Simulation summary

Formula, Space group, Functional, Result
L12 HfRh3, -, DFT (r2SCAN), mean Bader basin volume (Hf) 11.7 Å³; mean Bader basin volume (Rh) 16.1 Å³
Cr3MnPt12, No. 123, DFT (r2SCAN), mean Bader basin volume (Cr) 9.4 Å³; mean Bader basin volume (Mn) 9.6 Å³; mean Bader basin volume (Pt) 16.7 Å³
La2YSe3, No. 164, r2SCAN+rVV10, mean Bader basin volume (La) 23.4 Å³; mean Bader basin volume (Y) 16.2 Å³; mean Bader basin volume (Se) 32.1 Å³
La3SbSe6, No. 36, r2SCAN+rVV10, mean Bader basin volume (La) 22.3 Å³; mean Bader basin volume (Sb) 26.6 Å³; mean Bader basin volume (Se) 34.8 Å³
Pd4Ag3Ga, No. 139, DFT (r2SCAN), mean Bader basin volume (Pd) 16.5 Å³; mean Bader basin volume (Ag) 15.6 Å³; mean Bader basin volume (Ga) 12.3 Å³
ScZrGaAl, No. 10, DFT (r2SCAN), mean Bader basin volume (Sc) 12.4 Å³; mean Bader basin volume (Zr) 17.5 Å³; mean Bader basin volume (Ga) 23.5 Å³; mean Bader basin volume (Al) 22.3 Å³
AgSb, No. 2, DFT (r2SCAN), mean Bader basin volume (Ag) 21.0 Å³; mean Bader basin volume (Sb) 27.2 Å³
RhPt9Cu2, No. 123, DFT (r2SCAN), mean Bader basin volume (Rh) 13.3 Å³; mean Bader basin volume (Pt) 15.8 Å³; mean Bader basin volume (Cu) 9.9 Å³
K2PdS8O26, P-1, DFT (r2SCAN), mean Bader basin volume (K) 20.4 Å³; mean Bader basin volume (Pd) 18.5 Å³; mean Bader basin volume (S) 4.1 Å³; mean Bader basin volume (O) 16.7 Å³
ordered LaAu2Ge0.5Si1.5, No. 115, DFT (r2SCAN), mean Bader basin volume (La) 21.6 Å³; mean Bader basin volume (Au) 23.5 Å³; mean Bader basin volume (Ge) 16.9 Å³; mean Bader basin volume (Si) 15.6 Å³
ordered Hf0.5Zr0.5V2, No. 22, DFT (r2SCAN), mean Bader basin volume (Hf) 17.5 Å³; mean Bader basin volume (Zr) 16.4 Å³; mean Bader basin volume (V) 17.1 Å³
HgSbI3, No. 148, r2SCAN+rVV10, mean Bader basin volume (Hg) 43.6 Å³; mean Bader basin volume (Sb) 23.1 Å³; mean Bader basin volume (I) 46.0 Å³
Y3Mg2Zn2, No. 12, DFT (r2SCAN), mean Bader basin volume (Y) 21.0 Å³; mean Bader basin volume (Mg) 19.4 Å³; mean Bader basin volume (Zn) 33.1 Å³
Ca2CuZn4Ga3, No. 115, DFT (r2SCAN), mean Bader basin volume (Ca) 14.3 Å³; mean Bader basin volume (Cu) 17.7 Å³; mean Bader basin volume (Zn) 18.4 Å³; mean Bader basin volume (Ga) 21.4 Å³
C10H8N8, No. 2, r2SCAN+rVV10, mean Bader basin volume (C) 8.5 Å³; mean Bader basin volume (H) 5.1 Å³; mean Bader basin volume (N) 14.2 Å³
CaAg2Zn2, No. 139, DFT (r2SCAN), mean Bader basin volume (Ca) 15.0 Å³; mean Bader basin volume (Ag) 22.9 Å³; mean Bader basin volume (Zn) 19.6 Å³